La2Ti4O11 in C2/c, (001) surface, ending in 2 O over LaTiO, from the bulk band edges by r2SCAN => VBM depth below vacuum 6.49 eV
BaSr4O5 in C2/m, (010) facet, BaSr4O5-terminated, with BaSr4O5 beneath, from the bulk band edges by HSE06 => VBM depth below vacuum 4.32 eV
pyrite-type MgTe2 in Pa-3, (110) surface, ending in Te over Mg (out of Mg2Te2) and Te, from the bulk band edges by HSE06 => VBM depth below vacuum 5.73 eV
Na2NbO2(AsO4) in C2/c, (001) facet, terminated by a half-occupied layer of O, with O, NaOAs, Nb, 2 O, O, 2 Na, O, 2 O, Nb, NaOAs, O, 2 O and O beneath, from the bulk band edges by HSE06 => VBM depth below vacuum 8.73 eV
Y2ZnSe4 in Fd-3m, (111) facet, terminated by a half-occupied layer of Y, with Zn beneath, from the bulk band edges by HSE06 => VBM depth below vacuum 4.92 eV
Ba2BiInS5 in Cmc21, (010) surface, ending in S over S, from the bulk band edges by r2SCAN+rVV10 => VBM depth below vacuum 6.09 eV
Sr3TiO5 in I4/mcm, (112) facet, terminated by a half-occupied layer of Sr4O2, with 2 O beneath, from the bulk band edges by HSE06 => VBM depth below vacuum 3.59 eV
gillespite II (BaFeSi4O10), (001) facet, Ba-terminated, with 2 O beneath, from the bulk band edges by HSE06 => VBM depth below vacuum 3.67 eV
AsPO4 in Pnma, (100) surface, ending in O (out of PO) over P (out of PO) and 2 O, from the bulk band edges by HSE06 => VBM depth below vacuum 10.37 eV
Ba2Ca2BiSbS in I4mm, (112) facet, terminated by a half-occupied layer of S, with Bi beneath, from the bulk band edges by r2SCAN+rVV10 => VBM depth below vacuum 4.15 eV
C8H8CoN4O2S2 in P21/c, (010) facet, H-terminated, with H and C beneath, from the bulk band edges by r2SCAN+rVV10 => VBM depth below vacuum 4.96 eV
Sr2ZnF6 in Cmce, (112) facet, terminated by SrF (out of SrF2), with F, ZnF2, F, SrF2 and F beneath, from the bulk band edges by r2SCAN => VBM depth below vacuum 7.19 eV
Cu2O in I41/amd, (112) facet, Cu-terminated, with O beneath, from the bulk band edges by r2SCAN => VBM depth below vacuum 5.58 eV [measured: Cu2O (Pn-3m): ionisation energy = 5.4 eV]
CrSbSe3 in Pnma, (100) facet, Sb-terminated, with Se, Se, Cr and 2 Se beneath, from the bulk band edges by HSE06 => VBM depth below vacuum 4.11 eV
Sr2MgBiSb in Cmc21, (130) surface, ending in Sr over Mg, from the bulk band edges by r2SCAN+rVV10 => VBM depth below vacuum 3.31 eV
Au2Sb3Xe2F19 in P-1, (01-1) surface, ending in half a plane of F over F, half a plane of F and Sb, from the bulk band edges by r2SCAN+rVV10 => VBM depth below vacuum 8.70 eV
GeAs2Te4 in R-3m, (10-110) facet, Te-terminated, with As beneath, from the bulk band edges by HSE06 => VBM depth below vacuum 4.61 eV
In7AlSb8 in F-43m, (100) facet, terminated by a half-occupied layer of In, with 4 Sb beneath, from the bulk band edges by r2SCAN+rVV10 => VBM depth below vacuum 4.52 eV
Mg3CdSe4 in P-43m, (110) facet, MgCdSe2-terminated, with Mg2Se2 beneath, from the bulk band edges by r2SCAN+rVV10 => VBM depth below vacuum 6.56 eV
SnS2 in Fd-3m, (210) facet, terminated by 0.5 S (out of SnS2), with SnS1.5 (out of SnS2) and SnS2 beneath, from the bulk band edges by HSE06 => VBM depth below vacuum 6.87 eV [measured: SnS2 (P-3m1): ionisation energy = 6.54 eV]
Sr3ZnPtO6 in R-3c, (01-12) facet, O-terminated, with SrZn beneath, from the bulk band edges by r2SCAN => VBM depth below vacuum 4.90 eV
NaNd2IrO6 in P21/c, (001) facet, terminated by 2 O, with NaIr beneath, from the bulk band edges by HSE06 (remark: 4f levels left out) => VBM depth below vacuum 5.79 eV
SrCa2V2O8 in R-3, (0001) facet, Ca-terminated, with 3 O beneath, from the bulk band edges by r2SCAN => VBM depth below vacuum 5.31 eV
CdZn3O4 in Pmn21, (110) facet, CdO-terminated, with ZnO beneath, from the bulk band edges by HSE06 => VBM depth below vacuum 6.54 eV
Li2SeO4·H2O in P21, (20-1) facet, terminated by 2 H (out of O2H2), with O (out of O2H2), O, LiO, LiSe, H2O (out of O2H2), 2 O, 2 O (out of O2H2) and LiSe beneath, from the bulk band edges by HSE06 => VBM depth below vacuum 8.54 eV
spinel ZnAl2Se4, (110) facet, terminated by a half-occupied layer of Se, with a half-occupied layer of Al, a half-occupied layer of Se and ZnAlSe2 beneath, from the bulk band edges by HSE06 => VBM depth below vacuum 6.87 eV
BiTiSbO6 in P-31c, (10-12) surface, ending in 2 O over 2 O and TiSb, from the bulk band edges by r2SCAN => VBM depth below vacuum 6.66 eV
Na2PdO3 in C2/m, (001) facet, terminated by a half-occupied layer of Na, with 3 O beneath, from the bulk band edges by r2SCAN (remark: The ionisation energy lies outside the usual range, so it may be wrong) => VBM depth below vacuum 1.70 eV
Ba5CrN5 in C2/m, (110) facet, N-terminated, with Ba and Ba beneath, from the bulk band edges by r2SCAN+rVV10 => VBM depth below vacuum 2.30 eV
Zn2TiO4 in Imma, (001) facet, Ti2O4-terminated, with Zn beneath, from the bulk band edges by HSE06 => VBM depth below vacuum 7.03 eV
LaY3Se6 in P21/m, (001) facet, terminated by a half-occupied layer of Y, with Se beneath, from the bulk band edges by HSE06 => VBM depth below vacuum 5.06 eV
Zn2Ni11O13 in Immm, (011) facet, terminated by a half-occupied layer of O, with Ni, O, Ni, O, Ni, O, Zn, O, Ni, O, Ni, O, Ni, O and Ni beneath, from the bulk band edges by r2SCAN+U => VBM depth below vacuum 5.47 eV